According to HSE06-D3(BJ)//r²SCAN+rVV10, the etch step (*N)2(*NH)SiBr + HF(g) + H2O(g) → (*N)2SiBrF···*NH2 + H2O(g) (HF adding across the Si-N back bond (to *NH), with H2O as the proton's relay) on NH₂/NH-terminated β-Si₃N₄(0001) (6.0 NH₂/nm², 6.0 NH/nm²) (1.50 nm² cell) (remark: not checked against measurements; other bonds change too; the product isn't quite the equation's) has a relative energy of the separated products (separated reactants = 0) of -1.16 eV, a reaction energy before product desorption (relative to isolated reactants) of -1.70 eV and a desorption energy of the gas-phase product of 0.54 eV.
According to r²SCAN, an O atom (bonded to 3 In; 3.04 Å from the defect) at interstitial H (charge -1; as a hydroxyl; nearest metals Ga at 2.3 Å, In at 2.4 Å, Ga at 2.6 Å, Zn at 2.6 Å and In at 2.6 Å) in non-crystalline In–Ga–Zn oxide with [In]:[Ga]:[Zn] = 1:2:1 (remark: such values missed their lab check; a learned potential made the glass; metals trap two of the electrons, and in HSE06 such forms are almost never as stable as charge +1; includes a lasting rearrangement of the glass) has a C_Q(¹⁷O) of 5.14 MHz and an electric field gradient asymmetry parameter of 0.51.
At the r²SCAN+rVV10 level, the etch step (*Ge)2(*GeH)Si(OH) + HBr(g) → (*Ge)2(*GeH)SiBr + H2O(g) (HBr replacing OH) on Si0.5Ge0.5(100), with OH on each dimer's Si and H on its Ge, on alternate sides of the row (at the Si that starts bonded to O at 1.66, Ge at 2.39, Ge at 2.39 and Ge at 2.46 Å, whose 1.66 Å bond breaks, 1.22 nm² cell) (remark: one random arrangement of the alloy) shows a ΔZPE‡ (relative to the adsorbed state) of 0.09 eV, a ZPE correction to the transition-state energy relative to the separated reactants of 0.15 eV, a ZPE(adsorbed reactant state) − ZPE(separated reactants) of 0.05 eV and a zero-point correction ΔE_ZPE to the energy of reaction from isolated reactants to isolated products of 0.07 eV.
At the PBE0-D3(BJ) level, the gas-phase reaction SiH3Cl + H2O → SiH3(OH) + HCl shows a transition-state imaginary wavenumber (magnitude) of 150 cm-1, a breaking O-H bond length in the transition state of 1.010 angstrom, a breaking Si-Cl bond length in the transition state of 2.456 angstrom, an internuclear distance of the partially formed Cl-H bond in the activated complex of 1.915 angstrom and an internuclear distance of the partially formed Si-O bond in the activated complex of 1.854 angstrom.
According to r²SCAN-D4//ωB97X-D3(BJ), the gas-phase dissociative ionization e⁻ + Si(OH)(OtBu)2 → Si(OH)(OtBu)⁺ + OtBu + 2 e⁻ (remark: not checked against measurements) has a thermochemical threshold at 0 K of 11.13 eV.
At the r²SCAN level, a Sb-for-Ti substitution in PZT 50/50 (No. 160) shows a number of unpaired electrons in the +1 charge state of 0.0 and a number of unpaired electrons in the 0 charge state of 1.
At the r²SCAN level, Al_Si substitution at the Σ11 (113)[11̄0] STGB in CaF2-type CoSi₂ (2.13 solute atoms per nm²) shows a minimum Al-Co distance of 2.43 angstrom, a minimum Al-Si distance of 2.55 angstrom and a Δδn (normal expansion, relative to clean GB) of 0.02 angstrom.
According to r²SCAN-D4//ωB97X-D3(BJ), the gas-phase dissociative electron attachment e⁻ + MoPhCl5 → MoPhCl4⁻ + Cl (remark: not checked against measurements) has a thermochemical threshold at 0 K of -2.05 eV.